Calculated properties

With GGA-PBE, we obtain for sodium cobalt chromium oxide (Na<sub>2</sub>CoCrO<sub>4</sub>) [P-3m1, #164] a mean electron mass of 1.68 electron masses.
Calculations on HfZr<sub>2</sub>SiO<sub>8</sub> [C2/m, #12] (-3% [100] uniaxial strain, lateral dimensions fixed) with MS2 yield a mean electron mass of 0.68 electron masses.
Calculations on GeSn<sub>2</sub>ZnO<sub>4</sub> [P4mm, #99] with optB88-vdW yield a volume of 17.9 Å³ per atom.
With GGA-PBE, we obtain for monoclinic In<sub>2</sub>Ge<sub>2</sub>O<sub>7</sub> (pressurized to 3 GPa) a mean electron mass of 0.23 electron masses.
Calculations on ordered W<sub>0.5</sub>Mo<sub>0.5</sub>Se<sub>2</sub> [P-3m1, #164] with PBE+D3(BJ) yield a volume of 19.8 Å³ per atom.
Calculations on Cs2NaCoF6 [R-3m] (+0.5% biaxial strain in the (0001) plane) with PBE0 yield a largest spin moment on one atom of 3.309 μB.
Calculations on 2H-Si<sub>0.5</sub>Ge<sub>0.5</sub> (uniaxial strain ∥ [0001]: -1.2%) with r²SCAN yield an energy relative to the unstrained cell of 1.944 meV/atom and a uniaxial stress, positive in tension of -2.455 GPa.
With PBE+D3(BJ), we obtain for NbWSSe<sub>3</sub> [P3m1, #156] ((0001) plane strained biaxially by +3%, remaining dimensions unchanged) a mean distance to the nearest neighbour of 2.541 Å, a shortest distance from S to its first shell of neighbours of 2.475 Å and a longest distance from S to its first shell of neighbours of 2.475 Å.
Calculations on ordered Ta<sub>0.2</sub>Nb<sub>0.8</sub>C [C2/m, #12] with GGA-PBE yield a volume of 11.2 Å³ per atom.
With GGA-PBEsol, we obtain for Mg<sub>2</sub>AsCl [R3m, #160] (+1.5% isotropic strain within the (0001) plane) a volume of 26.1 Å³ per atom.
Calculations on ordered Mg<sub>0.25</sub>Hg<sub>0.25</sub>Zn<sub>0.5</sub>O [Ima2, #46] with MACE-MPA-0 (machine-learned potential) (remark: without LO-TO splitting) yield a top optical phonon of 548 cm⁻¹.
In the lab, ZrB2 (P6/mmm) shows a formation enthalpy of -78 kcal/mol (C32, 298 K). Calculations on AlB2-type ZrB<sub>2</sub> [P6/mmm, #191] with PET-OMat-S (machine-learned potential) yield an energy of formation of -0.99 eV per atom.